Calculations on the (11-20) surface of InTa4S8 (space group R3m) with r²SCAN yield a r2SCAN-calculated energy of nondissociative adsorption of CH$_{4}$ of -0.42 eV.

With r²SCAN, we obtain for the (112) surface of Sc7Ga(AsO4)8 (space group I-42m) a surface energy per unit area of 0.92 J m-2.

With r2SCAN+rVV10, we obtain for Na$_{3}$Pd$_{4}$Sc$_{3}$Te$_{14}$ (space group R3m, rhombohedral) a mass per unit volume of 6.29 g/cm3, an energy above the convex hull of competing phases of 59 meV atom⁻¹, a crystal binding energy relative to isolated atoms of 3.69 eV atom⁻¹ and a DOS at the Fermi level of 0.31 per eV per atom.

Calculations on TiWSiO$_{4}$(PO$_{4}$)$_{2}$ (space group P$\bar{1}$, triclinic) with r2SCAN+U+rVV10 yield an atomic volume of 13.5 A^3/atom.

With r²SCAN, we obtain for CoNiSi2 (space group P21) an atomic volume of 10.8 A^3/atom.

Calculations on CrCoB (space group Pnma) with r²SCAN yield a ΔE$_{f}$ of -0.22 eV atom⁻¹.

Calculations on ScHf6N8 (space group Fm-3m) with r²SCAN yield an atomic volume of 12.0 A^3/atom.

With r²SCAN, we obtain for C15b NdMgNi$_{4}$ an atomic volume of 14.5 A^3/atom.